Crystal & Space group & Functional & Lowest optical phonon at the zone centre (negative if imaginary) [cm⁻¹] \\
\hline
SrHgAsI & R$\bar{3}$m, no. 166 & r2SCAN+D3(BJ) & 15.75 \\